With r²SCAN, we obtain for half-Heusler ScPtSb (F-43m) a G of 60 GPa and an elastic modulus of 156 GPa.
With r²SCAN+rVV10 with HSE06 band edges, we obtain for a PbFCl-type barium hydride bromide (001)/cubic indium arsenide (110) heterostructure a valence band offset (BaHBr relative to InAs) of -1.31 eV and a conduction band offset (BaHBr relative to InAs) of 2.48 eV.
With r²SCAN, we obtain for gadolinium disilicide deposited on SiGe(110) a γ_int of 0.654 J m⁻².
Calculations on cubic magnesium ditelluride (110)/trigonal erbium oxyselenide (0001) with r²SCAN+rVV10 yield an ideal work of separation of 0.368 J m⁻², a minimum interfacial distance of 2.37 Å and an interface dipole barrier of 0.371 eV.